{"compound": "Nb2MoZn", "space_group": "P4/mmm", "system": "Cu substituting for Zn, 10% Cu", "method": "r2SCAN+SOC", "density of states N(E) averaged over approximately E_F ± 0.4 eV [states/eV per atom]": 0.544}